DFT results

Compound; Case; Method; Remark; Initial-state ⟨EB(defect) − EB(no defect)⟩ for the O 1s level of the same atoms [eV]
amorphous In-Ga-Zn oxide (In:Ga:Zn = 2:3:1); "11 O atoms (those within 4 Å of the defect) at an O vacancy (charge 0; the missing O was bonded to 3 In and 1 Ga; nearest metals In at 1.7 Å, In at 2.3 Å, Ga at 2.5 Å, Ga at 2.8 Å and In at 2.8 Å)"; r²SCAN; "not checked against measurements; a learned potential made the glass"; 0.08